First-principles data

crystal	space group	method	remark	formation energy [eV/atom]
CaAgGa4	C2/m	TM	doubtful: it includes the strain energy of another functional's geometry	-0.2